DFT results

orthorhombic W2RuNi in Pmm2, -1% [001] uniaxial strain; revTPSS (remark: doubtful: the average over energy may be far from the value at the Fermi level itself, and can even change the other way); electronic DOS in a window of about ±0.2 eV centered on the Fermi energy: 0.894 states/eV per atom
trigonal AgCu4Al3 in P3m1; MS2; electronic DOS in a window of about ±0.2 eV centered on the Fermi energy: 0.305 states/eV per atom
rhombohedral Sc4Pt3 in R-3m; BEEF-vdW; electronic DOS in a window of about ±0.2 eV centered on the Fermi energy: 0.675 states/eV per atom
tetragonal LaTaPO in P4/nmm; DFT-LDA; electronic DOS in a window of about ±0.2 eV centered on the Fermi energy: 0.410 states/eV per atom
tetragonal Pd5SnGe in P4/mmm; vdW-DF3-opt2; electronic DOS in a window of about ±0.2 eV centered on the Fermi energy: 0.173 states/eV per atom
cubic TiRu4Pt in F-43m; r2SCAN+rVV10; electronic DOS in a window of about ±0.2 eV centered on the Fermi energy: 1.567 states/eV per atom
MoNbV4 in F-43m; MS2 (remark: doubtful: the average over energy may be far from the value at the Fermi level itself, and can even change the other way); electronic DOS in a window of about ±0.2 eV centered on the Fermi energy: 0.538 states/eV per atom
tetragonal La3Zn2Ge in P4/mmm; optB88-vdW; electronic DOS in a window of about ±0.2 eV centered on the Fermi energy: 1.043 states/eV per atom